We ran rigid-ion Morse (force field) on ZrTi₃O₈ (Cm, No. 8) ((010) plane strained biaxially by +1%) and found that its strain-induced change in total energy is 2.620 meV atom⁻¹ and its mean in-plane stress σ_∥ (positive = tensile) is 3.351 GPa.